Computed values

- W6Ag (space group R-3), (10-11) surface, 7.8 Å film: GGA-PBEsol work function 4.38 eV